Computed values

## Si solute atom at the Σ3 (112) symmetric tilt grain boundary about [1-10] in fcc Al, substituting for Al 2.1 Å from the boundary plane, one solute atom per 0.78 nm²
DFT (r2SCAN) results
remark: this method missed its lab check
energy of the segregated solute minus that of the solute on a substitutional site in bulk Al: -0.17 eV